* MoSe2 (2H polytype, P63/mmc) containing 6.7×10²⁰ Tc atoms per cm³ on 4.17% of its Mo lattice sites, bulk layered crystal, periodic array of neutral dopants, at the undoped r2SCAN+rVV10 lattice, site symmetry mm2, no spin-orbit coupling: LAK on r2SCAN+rVV10 geometries (remark: not checked against measurements; another form is close in energy, and other methods may prefer it) energy of the conduction valley at 0.25 of the way from K to H relative to the band edge (undoped host) 0.172 eV, change on doping in the energy of the conduction valley at 0.25 of the way from K to H relative to the band edge -0.002 eV, depth of the valence valley at K below the valence band edge (undoped host) 0.313 eV, change on doping in the depth of the valence valley at K below the valence band edge -0.006 eV
* gas-phase ligand exchange between Si(CH2CH3)2(CH3)2 and Zn(C2H5)2 to form Si(CH2CH3)3(CH3) and Zn(C2H5)(CH3): r2SCAN-D4//ωB97X-D3(BJ) (remark: not checked against measurements) activation enthalpy at 298 K (from separated reactants, singlet path) 196.5 kJ/mol
* glassy In2O3, O atom (bonded to 4 In; 3.12 Å from the defect) at an O vacancy holding two H (charge +2; as one H on metal and a hydroxyl; the missing O was bonded to 4 In; nearest metals In at 2.0 Å, In at 2.3 Å, In at 2.4 Å, In at 2.9 Å and In at 4.0 Å): LAK on r2SCAN geometries (remark: such values missed their lab check; a learned potential made the glass) quadrupole coupling C_Q of ¹⁷O 3.08 MHz
* amorphous phase of In-Ga-Zn-O with 1:3:6 cation stoichiometry, Ga atom (bonded to 4 O; 3.56 Å from the defect) at an O vacancy (charge +2; the missing O was bonded to 1 Ga and 3 Zn; nearest metals Ga at 2.0 Å, Zn at 2.1 Å, Zn at 2.7 Å, Zn at 2.8 Å and Ga at 3.4 Å): r2SCAN (remark: not checked against measurements; a learned potential made the glass; without the cell's charged background, about 0.2 eV higher per unit of positive charge; with the core hole its sign may differ) initial-state Ga 1s binding-energy shift (relative to its element's mean in the defect-free film) -0.10 eV, initial-state Ga 1s binding-energy shift (relative to the same atom without the defect) -0.02 eV